Computed values

HSE06 ΔSCF on r²SCAN geometries predicts that an In atom (with a share of the trapped electrons; neighbours O at 2.09, 2.23, 2.31 and 2.42 Å; nearest metal Zn at 2.79 Å; 1.69 Å from the defect) at an O vacancy holding one H (charge -1; as H on metal; the missing O was bonded to 2 In and 1 Zn; nearest metals Zn at 1.7 Å, In at 1.7 Å, In at 2.3 Å, Zn at 3.2 Å and In at 3.3 Å) in amorphous InGaZnO4 of low density (5.53 g/cm³) (remark: not checked against measurements; a learned potential made the glass; metals trap two of the electrons, and in HSE06 such forms are almost never as stable as charge +1; without the cell's charged background, about 0.2 eV higher per unit of positive charge) has an In 3d XPS binding energy shift vs. the mean over In atoms in the defect-free film of -0.58 eV.
r2SCAN gives LiLuSn in P6_3mc, hexagonal (r2SCAN structure) a resistivity–mean free path product for transport along a, constant-λ approximation of 49.9 ×10⁻¹⁶ Ω m², a c-axis ρ₀λ figure of merit in the constant-mean-free-path approximation of 59.8 ×10⁻¹⁶ Ω m² and a resistivity times electron mean free path (same λ for all states, from the directional mean of the conductivity) of 52.8 ×10⁻¹⁶ Ω m².
HSE06 on r²SCAN+rVV10 geometries gives the 180° domain wall parallel to (10-10) in CuI (wurtzite, P6_3mc) (the zigzag inversion boundary IDB*, at -3% biaxial strain across the polar axis) (remark: not checked against measurements; a lower form on the path isn't counted) a domain-wall migration barrier per unit area of 115.4 mJ/m².
ωB97X-D3(BJ) gives gaseous Ir(CO)(NH3) (name: ammine(carbonyl)iridium) a Hirshfeld partial charge on iridium of -0.16 e, a Hirshfeld charge of the carbonyl ligand of -0.13 e, a Hirshfeld partial charge of the ammonia ligand of 0.29 e, a Hirshfeld Nα − Nβ for the Ir atom of 1.03, a Hirshfeld fragment spin population ρ_spin of the carbonyl ligand of -0.04 and a NH3 Hirshfeld spin population of 0.00.
r²SCAN on r²SCAN+rVV10 geometries predicts that a surface Al atom (bonded to 3 N, and to Cl of the adsorbate; level with the adsorbate-free surface's top heavy atom; Al-N 1.78 to 1.90 Å, Al-adsorbate Cl 2.36 Å; one of 2 alike) beside intact adsorbed HfCl4 on bare AlN (10-10) substrate (coverage 1.08 per nm²) has a Bader charge on Al in the ground state of 2.38 e and a final-state partial charge on Al from Bader analysis, including the charge of the core hole of 2.61 e.
DD-RSH-CAM gives Sn on As's site in monoclinic As2Se3 in P21/c (on the 4e site with 3 Se neighbours at a mean 2.42 Å) (remark: a charge may not be stable; this method missed its lab check on levels) an E_ZPL (electron capture, initial charge 0) of 1.27 eV, a Franck-Condon shift dFC for capture of an electron by a center of charge 0 of 0.40 eV, an average phonon energy for electron capture in charge state 0 of 17 meV, a Huang–Rhys factor (lower bound) for electron capture in the 0 charge state of 24.0, a classical barrier for nonradiative electron capture in the 0 charge state of 0.47 eV and a vertical emission energy for radiative electron capture by the 0 state of 0.86 eV.
RPBE at r²SCAN's lattice gives the Hf_In–O_i center in bixbyite diindium trioxide (charge +1, C1 symmetry) an oxygen–oxygen bond distance in the defect centre of 1.490 Å.
rev-vdW-DF2 predicts that the splitting of adsorbed CH3N into adsorbed CH3 and one nitrogen adatom on the silicon-terminated (210) face of HfSi (axis lengths b < c < a) (remark: not checked against measurements) has a reaction energy for separately adsorbed reactants and products of 0.25 eV.